r²SCAN+D3(BJ) run on ZrPt₂Se₆ [No. 12] finished: cell volume per atom = 22.8 Å³ per atom
HSE12 run on SiCl3 [R-3], -1.6% biaxial strain in the (0001) plane finished: calculated minimum vertical band gap = 6.965 eV
DFT-r2SCAN run on LaIn₂BiTe₄ [No. 10] finished: isotropic shear modulus μ (Hill approximation) = 16.99 GPa, VRH-averaged elastic modulus E = 42.63 GPa, Poisson's ratio (Voigt–Reuss–Hill average) = 0.254, longitudinal acoustic velocity (polycrystalline average) = 2.863 km s⁻¹, shear sound speed (polycrystalline) = 1.643 km s⁻¹, Debye temperature Θ_D from the average sound velocity = 164.8 K
DFT (LDA) run on C₁₄H₄S₁₂ [No. 2], -1.2% biaxial strain in the (010) plane finished: calculated minimum vertical band gap = 0.911 eV